Computed values

Within r2SCAN + harmonic transition-state theory, diffusion of interstitial P in AlIr [Pm3̄m, cubic] (remark: not checked against measurements; the real crystal is probably full of vacancies, unlike this ideal one; the small cell strains the interstitial, raising its energy; the small cell strains the saddle, raising its energy; most of the impurity would be trapped at vacancies, so a measured diffusivity would be lower) is found to have a log10 of the diffusion coefficient in m²/s at 100 °C of -15.4, a log10 of the diffusion coefficient in m²/s at 400 °C of -11.6, a log10 of the diffusion coefficient in m²/s at 800 °C of -9.8, an apparent activation energy of the diffusion coefficient at 400 °C of 0.63 eV and a base-10 logarithm of the Arrhenius prefactor for diffusion in m²/s at 400 °C of -6.9.
an isolated pair of neutral Co and Hf atoms (lowest electronic state found, classical scattering by the repulsive part of the potential, by centre-of-mass energy) was studied in scalar-relativistic r2SCAN (remark: not checked against measurements), where its momentum transfer cross-section σmt at a collision energy of 100 eV equals 3.82 Å², its momentum transfer cross-section σmt at a collision energy of 300 eV equals 2.56 Å², its momentum transfer cross-section σmt at a collision energy of 1000 eV equals 1.52 Å² and its momentum transfer cross-section σmt at a collision energy of 3000 eV equals 0.851 Å².
Within r2SCAN meta-GGA, tetragonal (P42/nmc) HfO2 with Ti on 6.25% of the cation sites (clamped to the polar phase's (111) plane at -1% biaxial strain, in its own lowest orientation, one quasi-random Hf30Ti2O64 cell) (remark: not checked against measurements; the tetragonal cell is distorted, and is tetragonal only on average) is found to have a pseudocubic short-axis length of 5.061 angstrom, a pseudocubic lattice parameter bpc, with apc ≤ bpc ≤ cpc of 5.065 angstrom and a longest pseudocubic lattice parameter of 5.218 angstrom.
The reaction [C4H10O3P]H* + MoCl5 → [C4H10O3P]MoCl4* + HCl at a full inhibitor layer of butylphosphonic acid (bound by BuPO3H2 → PC4H10O3* + ½ H2; 5.7 per nm²) on Ru (0001), bare (supercell area 1.57 nm², p_gas = 10 Pa) was studied in transition-state theory on r2SCAN+rVV10 (remark: not checked against measurements; each molecule is taken to wait as the bound ion; from a constrained structure, not a true saddle; the reference layer relaxed to a lower form; with estimated vibrations), where its log10 of the reactive sticking probability at 400 °C equals -24.1.